First-principles data

At the r2SCAN on r2SCAN+rVV10 geometries level, a surface Hf atom (bonded to 6 O, and to F of the adsorbate; 1.6 Å below the adsorbate-free surface's top heavy atom; one of 2 alike) beside intact adsorbed MoF6 on hydroxylated (-111) face of monoclinic-phase HfO2 bearing 2.3 terminal and 2.3 bridging OH groups per square nanometer (areal coverage of 0.76 per square nanometer) (remark: partly dissociated, with a bond stretched by over 18%) shows a Bader charge of Hf (ground state) of 2.69 e and a Bader charge of Hf (with the core hole, counting its charge) of 2.87 e.